{"formula": "3C-SiC", "sg": "F-43m", "case": "Cu on Si's site, 3C polytype, charge -1, spin 1, about C3v symmetry, nucleus: Si with 4 C at 1.86 to 1.90 Å, 3.06 Å from the atom with the most spin, mean of 6 alike", "xc": "r²SCAN on HSE06 geometries", "remark": "the isotropic part lacks core polarization", "²⁹Si isotropic hyperfine coupling constant [MHz]": 4.85, "²⁹Si anisotropic hyperfine parameter b (with A∥ = a + 2b) [MHz]": -0.56}
{"formula": "zinc-blende SiGe", "sg": "F-43m", "case": "Mn on Si's site, an ordered alloy, charge -2, spin 5/2, about Td symmetry, nucleus: Si with 4 Ge at 2.39 to 2.40 Å, 7.88 Å from the atom with the most spin, mean of 12 alike", "xc": "HSE06", "remark": "the isotropic part lacks core polarization", "²⁹Si isotropic hyperfine coupling constant [MHz]": -0.52, "²⁹Si anisotropic hyperfine parameter b (with A∥ = a + 2b) [MHz]": -0.10}
{"formula": "diamond cubic Si", "sg": "Fd-3m", "case": "As on Si's site next to Se on Si's site, charge 0, spin 1/2, about C3v symmetry, nucleus: Si with 4 Si at 2.34 to 2.36 Å, 5.8 Å from the atom with the most spin, mean of 3 alike", "xc": "r²SCAN on HSE06 geometries", "remark": "probably depends on the cell's size; the isotropic part lacks core polarization", "²⁹Si isotropic hyperfine coupling constant [MHz]": -17.6, "²⁹Si anisotropic hyperfine parameter b (with A∥ = a + 2b) [MHz]": -0.45}
{"formula": "beta-Si3N4", "case": "complex formed by a Mg-for-Si substitution and a P-for-Si substitution (Mg_Si–P_Si), charge +1, spin 1, about C1 symmetry, nucleus: Si with 4 N at 1.71 to 1.74 Å, 1.74 Å from the atom with the most spin", "xc": "DD-PBE0 on HSE06 geometries", "remark": "the isotropic part lacks core polarization", "²⁹Si isotropic hyperfine coupling constant [MHz]": 13.9, "²⁹Si anisotropic hyperfine parameter b (with A∥ = a + 2b) [MHz]": 0.16}
{"formula": "HfSiO4", "sg": "I41/amd", "case": "Si on Hf's site next to Y on Hf's site, charge 0, spin 1/2, about Cs symmetry, nucleus: Si with 4 O at 1.59 to 1.70 Å, 1.7 Å from the atom with the most spin", "xc": "r²SCAN on HSE06 geometries", "remark": "a lower, rearranged state exists; the isotropic part lacks core polarization", "²⁹Si isotropic hyperfine coupling constant [MHz]": 30.4, "²⁹Si anisotropic hyperfine parameter b (with A∥ = a + 2b) [MHz]": -0.87}
{"formula": "sinoite (Si2N2O)", "case": "complex formed by a C-for-N substitution and a C-for-N substitution (C_N–C_N), charge 0, spin 1, about C1 symmetry, nucleus: Si with 1 O at 1.62 Å, 2 N at 1.72 to 1.73 Å and 1 C at 1.80 Å, 4.15 Å from the atom with the most spin", "xc": "DD-PBE0 on HSE06 geometries", "remark": "the isotropic part lacks core polarization", "²⁹Si isotropic hyperfine coupling constant [MHz]": 18.2, "²⁹Si anisotropic hyperfine parameter b (with A∥ = a + 2b) [MHz]": -0.65}
{"formula": "alpha-Al2O3", "sg": "R-3c, No. 167", "case": "complex formed by a Si-for-Al substitution and a Si-for-Al substitution (Si_Al–Si_Al), charge +1, spin 1/2, about C1 symmetry, nucleus: Si with 3 O at 1.70 to 1.73 Å, part of the defect and with the most spin", "xc": "DD-PBE0 on HSE06 geometries", "remark": "this charge is never the stable one; the isotropic part lacks core polarization", "²⁹Si isotropic hyperfine coupling constant [MHz]": -2417, "²⁹Si anisotropic hyperfine parameter b (with A∥ = a + 2b) [MHz]": -51.0}